{"compound": "Zr3Co8Ni intermetallic", "space_group": "Cm", "system": "neutral vacancy on the zirconium sublattice (V_Zr) (next to 12 Co and 4 Zr), 36-atom cell", "method": "SOGGA", "electronic density of states near the Fermi level (within about 0.4 eV) [states/eV per atom]": 1.352, "electron spin polarization in an energy window around EF [%]": -53.35, "total spin moment per cell [Bohr magnetons]": 25.86, "maximum site-projected spin moment [Bohr magnetons]": 1.347}
{"compound": "magnesium nickel silicide MgNiSi3", "space_group": "I4mm", "system": "neutral vacancy on the silicon sublattice (V_Si) (5-fold site), 25-atom cell", "method": "revTPSS", "electronic density of states near the Fermi level (within about 0.4 eV) [states/eV per atom]": 0.375}
{"compound": "Pd5CuGa6", "space_group": "Cmmm", "method": "r2SCAN meta-GGA", "electronic density of states near the Fermi level (within about 0.4 eV) [states/eV per atom]": 0.289}
{"compound": "tantalum silicide Ta5Si3", "space_group": "Fmmm", "system": "silver substitutional on tantalum (Ag_Ta) (11-fold site), 1 in 20", "method": "r2SCAN meta-GGA", "electronic density of states near the Fermi level (within about 0.4 eV) [states/eV per atom]": 0.319}
{"compound": "Sc3InS", "space_group": "R-3m", "method": "r²SCAN+D3(BJ)", "electronic density of states near the Fermi level (within about 0.4 eV) [states/eV per atom]": 0.568}
{"compound": "In4Al2N5As", "space_group": "Cm", "method": "r2SCAN meta-GGA", "electronic density of states near the Fermi level (within about 0.4 eV) [states/eV per atom]": 0.062}
{"compound": "Cu8In3Sn intermetallic", "space_group": "P3m1", "system": "neutral vacancy on the copper sublattice (V_Cu) (site 3 of 4), 36-atom cell", "method": "HSE06 hybrid DFT", "electronic density of states near the Fermi level (within about 0.4 eV) [states/eV per atom]": 0.223}
{"compound": "Ta4InC3", "space_group": "P63/mmc", "system": "Ge substituting for C (site 1 of 2), 5.56% Ge", "method": "r2SCAN meta-GGA", "electronic density of states near the Fermi level (within about 0.4 eV) [states/eV per atom]": 0.283}